At the r2SCAN+rVV10, for the best-conducting or the mean polarisation level, tantalum carbide in P6_3/mmc, No. 194 (remark: above a zero of ε1 at 1.24 eV that is too damped to count) shows an E_pl of the lowest plasmon mode (best-conducting or average polarization) of 23.74 eV.

According to r2SCAN, for the best-conducting or the mean polarisation, AlZrTe in P4/nmm (remark: above a zero of ε1 at 1.52 eV that is too damped to count) has an E_pl of the lowest plasmon mode (best-conducting or average polarization) of 17.40 eV.

At the r2SCAN, for the best-conducting or the mean polarisation level, intermetallic NbMo2Al in Cmmm, No. 65 (remark: above a zero of ε1 at 0.88 eV that is too damped to count) shows an E_pl of the lowest plasmon mode (best-conducting or average polarization) of 21.36 eV.

According to PBEsol, for the best-conducting or the mean polarisation, LiMgGa10O16 in C2221 (wavelength: 633, thickness: 10) has an E_pl of the lowest plasmon mode (best-conducting or average polarization) of 1.32 eV.

According to r2SCAN, for the best-conducting or the mean polarisation, Li3MgSi4 in P41 (remark: above a zero of ε1 at 0.87 eV that is too damped to count) has an E_pl of the lowest plasmon mode (best-conducting or average polarization) of 15.52 eV.

According to r2SCAN, for the best-conducting or the mean polarisation, osmium monoboride in P-6m2, No. 187 has an E_pl of the lowest plasmon mode (best-conducting or average polarization) of 1.58 eV.

At the r2SCAN+rVV10, for the best-conducting or the mean polarisation level, YScTe6 (yttrium scandium telluride) in Pmmn, No. 59 shows an E_pl of the lowest plasmon mode (best-conducting or average polarization) of 16.63 eV.

According to r2SCAN, for the best-conducting or the mean polarisation, Ti7Mg14O12N9 in P-3m1, No. 164 has an E_pl of the lowest plasmon mode (best-conducting or average polarization) of 1.66 eV.

According to r2SCAN, for the best-conducting or the mean polarisation, HfTa2Fe3Sb3 (hafnium tantalum iron antimonide) in Imm2, No. 44 (wavelength: 827, thickness: 10) (remark: above a zero of ε1 at 0.59 eV that is too damped to count) has an E_pl of the lowest plasmon mode (best-conducting or average polarization) of 19.00 eV.

At the r2SCAN, for the best-conducting or the mean polarisation level, Sn2Pb2Sb2Te in R-3m, No. 166 (remark: above a zero of ε1 at 0.33 eV that is too damped to count) shows an E_pl of the lowest plasmon mode (best-conducting or average polarization) of 14.21 eV.

According to r2SCAN, for the best-conducting or the mean polarisation, Nb16Ca12Ba3RbO48 in Fm-3, No. 202 (wavelength: 633, thickness: 10) has an E_pl of the lowest plasmon mode (best-conducting or average polarization) of 2.07 eV.

According to r2SCAN, for the best-conducting or the mean polarisation, Ca4Sc2O5 in P-3m1 has an E_pl of the lowest plasmon mode (best-conducting or average polarization) of 2.79 eV.